First-principles data

According to r2SCAN+rVV10, trigonal As<sub>3</sub>Ga<sub>3</sub>N<sub>4</sub>Sb<sub>2</sub> (P3m1, no. 156) has a D(E) averaged from about 0.4 eV below to about 0.4 eV above E<sub>F</sub> of 0.326 states/eV per atom.
At the DFT-PBEsol level, monoclinic lead germanide (Pb<sub>5</sub>Ge<sub>7</sub>) (Cm, no. 8) (at the lattice parameters of Sn<sub>5</sub>Ge<sub>7</sub>) shows a D(E) averaged from about 0.4 eV below to about 0.4 eV above E<sub>F</sub> of 0.433 states/eV per atom.
According to DFT-r2SCAN, trigonal Mo<sub>3</sub>TiS<sub>5</sub>Se<sub>3</sub> (P3m1, no. 156) has a D(E) averaged from about 0.4 eV below to about 0.4 eV above E<sub>F</sub> of 0.184 states/eV per atom.
At the GFN1-xTB (tight binding) level, Mo3 Re1 S5 Se3 (#6) (biaxially strained by +1.5% in the (001) plane, cell otherwise fixed) (remark: doubtful: it relaxed to a cell whose proportions differ from the given one's by over 8%) shows a D(E) averaged from about 0.4 eV below to about 0.4 eV above E<sub>F</sub> of 0.285 states/eV per atom, a strain-induced change in total energy of 3.743 meV per atom and a mean in-plane normal stress in the tension-positive convention of 2.152 GPa.